Within hybrid DFT (HSE06), Ge2 K1 N3 (Cmc2$_{1}$, No. 36) is found to have a ΔE$_{f}$ of -0.15 eV per atom. Within DFT (r2SCAN), F1 I1 N2 Sr4 (R$\bar{3}$m, No. 166) is found to have a ΔE$_{f}$ of -1.67 eV per atom. Ba1 Ni9 P5 (P6$_{3}$/mmc, No. 194) was studied in DFT (r2SCAN), where its ΔE$_{f}$ equals -0.72 eV per atom. Within r²SCAN+rVV10, CrSBr (P42/mmc) is found to have a ΔE$_{f}$ of -1.04 eV per atom. Ga1 Sb3 Sr3 (C2/m, No. 12) was studied in DFT (r2SCAN), where its ΔE$_{f}$ equals -1.03 eV per atom. Au3 Ca2 (I4/mmm, No. 139) was studied in DFT (r2SCAN), where its ΔE$_{f}$ equals -0.76 eV per atom. Within r²SCAN+rVV10, Ag2ZnSiS4 (Pc) is found to have a ΔE$_{f}$ of -0.60 eV per atom. Within r²SCAN+rVV10, Cl3 Sn1 Tl1 (Cmc2$_{1}$, No. 36) is found to have a ΔE$_{f}$ of -1.21 eV per atom.